With DFT (r2SCAN), we obtain for an unsupported 1.18-nm-thick nanosheet with (110) faces, made of HfSi₂ in Cmcm (20-layer slab, Si-terminated on both sides, outermost Si–Si interlayer spacing 0.38 Å before relaxation) (remark: this method missed its lab check on elements' work functions) a work function of 4.97 eV.
Calculations on Cd replacing Rh in AlRh in Pm3̄m with optB86b-vdW on r2SCAN geometries (remark: not checked against measurements; may not be converged with the cell's size) yield a solution energy of Cd relative to bulk Cd and bulk Rh of 3.70 eV.
Calculations on the band of the Mo-Cl stretch of Cl bonded to Mo and Ti (mixed with the motion of the slab's own bonds; 2 modes per cell) at the reacting site after the step MoO2Cl2 → MoO2Cl* + Cl* on bare TiN(100) (1.2 nm² cell) with rev-vdW-DF2 (remark: such values missed their lab check in r2SCAN+rVV10; the product may have lower forms; less sure, as it couples to atoms that were held) yield an intensity-weighted mean harmonic frequency of 337 cm-1.
With DD-r2SCAN, we obtain for C replacing O paired with Ge replacing Si in low quartz (SiO₂) (lowest-energy configuration for each charge state) (remark: the supercell may bias an open shell's anisotropy; not checked against measurements) a rate of change of formation energy with (001) in-plane biaxial tensile strain at charge 0 of -58 meV/%, a dE_f/dε for uniaxial stress ∥ [100] (ε > 0 in tension, q = 0, min. over orientations) of -61 meV/% and a strain derivative of the defect formation energy for uniaxial stress along [100] (tensile strain positive), charge state 0, maximum over defect orientations of -4 meV/%.
Calculations on an O atom (neighbours In at 2.11 Å (which has 5 O), In at 2.23 Å (5 O), In at 2.25 Å (6 O), In at 2.30 Å (6 O); 3.38 Å from the defect) at an O vacancy holding one H (charge +1; as H on metal; the missing O was bonded to 4 In; nearest metals In at 2.2 Å, In at 2.3 Å, In at 2.3 Å, In at 2.4 Å and In at 3.6 Å) in amorphous In-Ga oxide (In:Ga = 3:1) with HSE06 ΔSCF on r2SCAN geometries (remark: not checked against measurements; a learned potential made the glass; without the cell's charged background, about 0.2 eV higher per unit of positive charge) yield an oxygen 1s core-level binding energy minus its mean value in the film without defects of 0.19 eV.
Calculations on an O atom (bonded to 2 Ga and 1 Zn; to 3 Ga and 1 Zn without the defect; 2.61 Å from the defect) at an O vacancy holding one H (charge +1; as H on metal; the missing O was bonded to 2 Ga and 1 Zn; nearest metals Ga at 1.7 Å, Zn at 2.0 Å, Ga at 2.5 Å, Zn at 2.9 Å and Ga at 3.1 Å) in non-crystalline Ga-Zn oxide of metal composition Ga:Zn = 2:1 with DFT (r2SCAN) (remark: not checked against measurements; a learned potential made the glass; includes a lasting rearrangement of the glass; without the cell's charged background, about 0.2 eV higher per unit of positive charge; with the core hole its sign may differ) yield an O 1s binding energy shift in the initial-state approximation, relative to the O mean in the pristine film of -0.19 eV and an initial-state ΔBE(O 1s) vs. the same atom without the defect of -0.61 eV.
With DFT (r2SCAN), we obtain for a Zn atom (bonded to 6 O; 3.81 Å from the defect) at an O vacancy (charge 0; the missing O was bonded to 1 In and 3 Zn; nearest metals In at 1.9 Å, Zn at 2.0 Å, Zn at 2.3 Å, Zn at 2.4 Å and In at 2.9 Å) in non-crystalline In-Zn oxide of metal composition In:Zn = 1:1 (remark: not checked against measurements; a learned potential made the glass; it may ionize in a larger cell; with the core hole its sign may differ) a Zn 1s binding energy shift in the initial-state approximation, relative to the Zn mean in the pristine film of -0.40 eV and an initial-state ΔBE(Zn 1s) vs. the same atom without the defect of 0.09 eV.
Calculations on vacancy-trapped fluorine in Zr in P6₃/mmc (exposed to F₂ gas at 1 bar, equilibrium vacancy population, compound formation suppressed) with r2SCAN+rVV10 on rescaled r2SCAN geometries (remark: not checked against measurements; beyond the dilute limit, so only a formal value) yield a log₁₀ ceq (dissolved F atoms per host atom, T = 100 °C) of 30.2, a log₁₀ ceq (dissolved F atoms per host atom, T = 400 °C) of 15.3 and a log₁₀ ceq (dissolved F atoms per host atom, T = 800 °C) of 8.4.
With LAK on r2SCAN geometries, we obtain for an O atom (bonded to 2 In and 2 Zn; 2.71 Å from the defect) at an O vacancy with one H 4.2 Å away (charge -1; as H on metal; the missing O was bonded to 2 In and 2 Zn; the metals nearest to the vacant site are In at 1.6 Å, Zn at 2.0 Å, Zn at 2.5 Å, In at 3.1 Å and Zn at 3.3 Å) in non-crystalline In-Zn oxide of metal composition In:Zn = 1:2 (remark: such values missed their lab check; a learned potential made the glass; it may ionize in a larger cell; metals trap two of the electrons, and in HSE06 such forms are almost never as stable as charge +1) a ¹⁷O quadrupole coupling constant (C_Q) of -0.95 MHz.
Calculations on interstitial H (charge +1; 4.8 Å into the amorphous SiO2 from the interface; nearest its centre are H at 0.0 Å, O at 1.0 Å and O at 1.4 Å) in a stack of SiO₂/Si(001) under 1.5% biaxial compressive strain with PBEsol on HSE06 geometries (remark: atoms' shifts narrowly missed their lab check; one small model of the interface) yield a defect-induced initial-state O 1s core-level shift for one atom 3.3 Å from the defect center of 1.06 eV and a defect-induced ΔEB(O 1s) (initial state, averaged over 3 atoms 3.4 Å from the defect center) of 0.93 eV.
With LAK on r2SCAN geometries, we obtain for an O atom (bonded to 1 Ga and 2 Zn at 1.84 to 1.91 Å) in non-crystalline Ga-Zn oxide of metal composition Ga:Zn = 1:5 (defect-free quenched configuration #4) (remark: such values missed their lab check; a learned potential made the glass) a ¹⁷O quadrupole coupling constant (C_Q) of 4.88 MHz.
Calculations on an ordered monolayer of the phosphonic acid C8H19O3P (R-PO(OH)2 → RPO3* + H2, R = octyl) on bare RuAl(110) (3.99 molecules per nm², 1 per cell) with rev-vdW-DF2 (remark: not checked against measurements; r2SCAN+rVV10's magnetism here may be an artefact) yield a monolayer formation energy per molecule from the uncoated substrate and the vapor (negative values favorable) of -2.41 eV, a monolayer formation energy per unit area from the uncoated surface and the gas (negative if favourable) of -9.6 eV/nm² and a substrate work function before coating of 4.96 eV.